Computed values

| compound | case | functional | remark | thermodynamic energy threshold E_thr at 0 K [eV] |
|---|---|---|---|---|
| the gas-phase dissociative electron attachment e⁻ + Ni(EtCp)H → Ni(EtCp)⁻ + H | - | B2GP-PLYP-D3(BJ)//ωB97X-D3(BJ) | not checked against measurements; a ground state's spin is unsure | 1.57 |
| the gas-phase dissociative electron attachment e⁻ + Sn(SiH3)2 → Sn(SiH3) + SiH3⁻ | - | ωB97M-V//ωB97X-D3(BJ) | not checked against measurements | 0.78 |
| gas-phase ion-pair formation e⁻ + tBuI → tBu⁺ + I⁻ + e⁻ | parent molecule: tert-butyl iodide | CCSD(T)//ωB97X-D3(BJ) | not checked against measurements | 6.16 |
| reaction MoH6(g) + e⁻ → MoH5⁻(g) + H(g) | - | r²SCAN-D4//ωB97X-D3(BJ) | not checked against measurements | 1.06 |
| gas-phase dissociative ionization e⁻ + In(C5Me5) → In⁺ + C5Me5 + 2 e⁻ | - | r²SCAN-D4//ωB97X-D3(BJ) | not checked against measurements | 8.64 |
| gas-phase dissociative ionization e⁻ + Si(iPr)Cl3 → SiCl3 + iPr⁺ + 2 e⁻ | - | PBE0-D3(BJ)//ωB97X-D3(BJ) | not checked against measurements | 10.91 |
| e + Pd(O2CH) → Pd+ + O2CH- + e (ion-pair production, gas phase) | - | B2GP-PLYP-D3(BJ)//ωB97X-D3(BJ) | not checked against measurements | 7.74 |
| Cl⁺ fragment ion production via e⁻ + IrOCl2 → IrOCl + Cl⁺ + 2e⁻ in the gas phase | - | B2GP-PLYP-D3(BJ)//ωB97X-D3(BJ) | not checked against measurements | 15.78 |
| gas-phase ion-pair formation e⁻ + Me-amd → CH3NCNCH3⁺ + CH3⁻ + e⁻ | parent molecule: the neutral radical of the N,N'-dimethylacetamidinato ligand | B2GP-PLYP-D3(BJ)//ωB97X-D3(BJ) | not checked against measurements | 9.65 |
| the gas-phase dissociative electron attachment e⁻ + NCl2 → NCl⁻ + Cl | - | r²SCAN-D4//ωB97X-D3(BJ) | not checked against measurements | 1.44 |
| polar dissociation of an isolated CF3OCHF2 molecule to CF3OCF2⁺ and H⁻ by electron impact | parent molecule: difluoromethyl trifluoromethyl ether | CCSD(T)//ωB97X-D3(BJ) | not checked against measurements | 11.90 |
| gas-phase dissociative ionization e⁻ + InBr3(NCMe) → InBr2(NCMe) + Br⁺ + 2 e⁻ | NCMe: acetonitrile | B2GP-PLYP-D3(BJ)//ωB97X-D3(BJ) | not checked against measurements | 15.11 |
| gas-phase dissociative ionization e⁻ + Pd(allyl)H → Pd(allyl)⁺ + H + 2 e⁻ | - | B2GP-PLYP-D3(BJ)//ωB97X-D3(BJ) | not checked against measurements | 8.97 |
| gas-phase dissociative electron attachment e⁻ + HfCl(OMe)2 → HfCl(OMe) + OCH3⁻ | - | PBE0-D3(BJ)//ωB97X-D3(BJ) | not checked against measurements; the spin-orbit correction may lower a closed shell slightly too much | 3.69 |
| gas-phase ion-pair formation e⁻ + SiCl3(OiPr) → SiCl2(OiPr)⁺ + Cl⁻ + e⁻ | - | r²SCAN-D4//ωB97X-D3(BJ) | not checked against measurements | 8.27 |
| gas-phase dissociative electron attachment e⁻ + SiMe2(OEt)2 → SiMe2(OEt) + OEt⁻ | - | ωB97M-V//ωB97X-D3(BJ) | not checked against measurements | 3.65 |